DFT results

crystal	space group	case	functional	remark	result
RbK4AgO2Te	No. 123	-	r2SCAN meta-GGA	-	average electronic part of the relative permittivity 3.206; long-wavelength index of refraction (isotropic average) 1.791
CsNa2Bi	No. 59	-1% uniaxial strain along [010]	DFT (PBEsol)	without LO-TO splitting	highest optical phonon frequency at Γ 178 cm-1
FeAl2	No. 69	-	DFT (PBEsol)	-	volumetric mass density 4.142 g/cc; average nearest-neighbour interatomic distance 2.447 angstrom; cell parameter a 5.160 angstrom; b-axis lattice constant 8.247 angstrom; c lattice constant 8.277 angstrom; average distance from the Al site to its 15 nearest neighbors 3.002 angstrom
GeTe2	No. 60	+2.25% shear strain between [100] and [001]	DFT-LDA	-	strain-induced change in total energy 0.979 meV per atom; shear stress 0.505 GPa